DFT results

r2SCAN+rVV10 predicts that an isolated W adatom on Cu(100) with 25% Ni in the top layer (remark: this method missed its lab check on metal adatoms; functionals disagree on its spin; the added element's arrangement is assumed) has an adsorption energy from the free atom (negative if bound) of -4.150 eV.

DFT (PBEsol) gives a single Si adatom on diamond(111), with one H on each top C atom (remark: not checked against measurements) an adsorption energy from the free atom (negative if bound) of -0.527 eV.